GeSi5C5Sn (Pm, No. 6), P_Sn defect, 1 in 4; HSE06; DOS near EF (about ±0.4 eV) 0.080 states/eV per atom
Ta2W (Cmcm), (001) surface, 9.2 Å film; r²SCAN; mean nearest-neighbor separation 2.740 Å; extent of the slab's atomic coordinates along the surface normal 6.907 Å; separation of the closest pair of atoms 2.720 Å
CsRbY2Se4 (P-6m2), (11-20) surface, 4.2 Å film; mBEEF (remark: doubtful: it includes the strain energy of another functional's geometry); γ_surf 0.32 J/m2
NbMoSe3Te (P-3m1, No. 164), Bi_Se defect (site 3 of 3), 1 in 18; HSE06; DOS near EF (about ±0.4 eV) 0.474 states/eV per atom